Within DFT (PBE), Ca4In4SbAs3 (R3m) (remark: doubtful: it includes the strain energy of another functional's geometry) is found to have a ΔE_mix vs. R3m CaInSb and R3m CaInAs of 8.020 meV per atom.